Calculated properties

| Crystal | System | Functional | Remark | Core-level Ru 3d5/2 binding-energy shift (relative to the substrate's own line) [eV] | Initial-state part of the Ru 3d5/2 shift (relative to the substrate's own line) [eV] | Final-state (screening) part of the Ru 3d5/2 shift (relative to the substrate's own line) [eV] |
|---|---|---|---|---|---|---|
| bare RuAl (110) substrate | surface Ru atom (bonded to 6 Al and 4 Ru, and to Ti and I of the adsorbate; 0.2 Å above the adsorbate-free surface's top heavy atom) beside intact adsorbed TiI4, surface concentration Γ = 1.00 nm⁻² | r2SCAN ΔSCF on r2SCAN+rVV10 geometries | its lab check passed, but had no case like this; partly dissociated, with a bond stretched by over 18%; at best metastable, as a reacted form is lower | 0.33 | 0.31 | 0.02 |